| Formula | Space group | Functional | Result | experimental value |
|---|---|---|---|---|
| PtLaP | I4₁md | DFT-r2SCAN | ρ_calc 9.52 g cm⁻³; signed distance to the hull of all other phases (positive above) -86 meV atom⁻¹; cohesive energy 5.88 eV per atom; electronic density of states at the Fermi level N(EF) 0.41 per eV per atom | - |
| gamma-FeLiO₂ | - | r2SCAN+U | ρ_calc 4.40 g cm⁻³; signed distance to the hull of all other phases (positive above) -66 meV atom⁻¹ | FeLiO2 (cubic, Fm-3m): density 4.368 g/cm³ (single crystal) |
| NiLuB₄ | Cmmm | DFT-r2SCAN | ρ_calc 8.34 g cm⁻³; signed distance to the hull of all other phases (positive above) 5 meV atom⁻¹; cohesive energy 6.22 eV per atom; electronic density of states at the Fermi level N(EF) 0.32 per eV per atom | - |
| TaS₂ | P6₃/mmc | DFT-r2SCAN | ρ_calc 6.61 g cm⁻³; cohesive energy 5.82 eV per atom; electronic density of states at the Fermi level N(EF) 0.55 per eV per atom | density 6.86 g/cm³ (hexagonal); TaS2 (phase not stated): cohesive energy 5.87 eV per atom |
| β1-ZnPd | - | r2SCAN+rVV10 | ρ_calc 10.38 g cm⁻³; signed distance to the hull of all other phases (positive above) -71 meV atom⁻¹; cohesive energy 3.66 eV per atom; electronic density of states at the Fermi level N(EF) 0.20 per eV per atom | - |
| Al₅Mo₂Li | P4/mmm | DFT-r2SCAN | ρ_calc 4.75 g cm⁻³; signed distance to the hull of all other phases (positive above) 45 meV atom⁻¹; cohesive energy 4.13 eV per atom; electronic density of states at the Fermi level N(EF) 0.09 per eV per atom | - |
| Hg₄Mg₂YLu | P4/mmm | DFT-r2SCAN | ρ_calc 10.44 g cm⁻³; signed distance to the hull of all other phases (positive above) -1 meV atom⁻¹; cohesive energy 2.21 eV per atom; electronic density of states at the Fermi level N(EF) 0.29 per eV per atom | - |
| PdLi₂I₆ | C2/m | r2SCAN+rVV10 | ρ_calc 4.75 g cm⁻³; signed distance to the hull of all other phases (positive above) 92 meV atom⁻¹; cohesive energy 2.41 eV per atom | - |